formula, space group, case, theory, remark, result
ZrBeSi, P6₃/mmc, (101̄2) slab, r²SCAN, "on (10−12), next to Be and Zr", final-state energy for H₂ dissociation onto adjacent sites (r2SCAN) -2.58 eV
Ni₁₃Ga₉, C2/m, "(1 1 2̄) slab, without spin polarization", r²SCAN, -, surface formation energy 1.94 J/m^2
Ag₂ZrTe₃, C2/m, H interstitial, "the study of a defect (r²SCAN+rVV10, against HSE06's band edges)", -, mid-gap defect formation energy in the most favourable chemical-potential limit 1.52 eV
CaBi₂Ta₂O₉, Cmc2₁, -, HSE, -, calculated smallest direct gap 4.33 eV
Ag₂CdSnSe₄, Pm, -, r²SCAN+rVV10, -, particle elongation (Gibbs–Wulff construction) 1.05; equilibrium crystal shape (ECS) flatness 1.25; surface area fraction of the dominant form on the equilibrium crystal shape 19 %; average surface energy γ_avg of the Wulff particle 0.389 J/m^2; nanoparticle formation energy (size 5 nm) -0.245 eV atom⁻¹; sphericity of the Wulff shape 0.94
Ta₄NbC₄, I4/m, (0 0 1) slab, "RPA, on RPBE's structures", -, RPA adsorption energy of CO -2.05 eV
Zr₂Ti₃Os, R3̄m, -, r²SCAN, -, volume per atom 18.3 Å³ per atom
Ba4In2Te2Se5, P4/mbm, Na on In's site, "the study of a defect (r²SCAN+rVV10, against HSE06's band edges, with one trapped carrier's self-interaction removed)", -, mid-gap defect formation energy in the most favourable chemical-potential limit 0.43 eV